Calculated properties

* SnSb2Te4/MoSi2N4 heterobilayer: r2SCAN+rVV10 with HSE06 band edges CBM of SnSb2Te4 relative to MoSi2N4 -0.769 eV
* ZrNCl/ZrSe2 heterobilayer: r2SCAN+rVV10 with HSE06 band edges CBM of ZrNCl relative to ZrSe2 0.416 eV
* MoSe2/GaTe heterobilayer: r2SCAN+rVV10 with HSE06 band edges CBM of MoSe2 relative to GaTe -0.256 eV
* Mo0.75W0.25Se2 on WSeS: r2SCAN+rVV10 with HSE06 band edges CBM of Mo0.75W0.25Se2 relative to WSeS 0.230 eV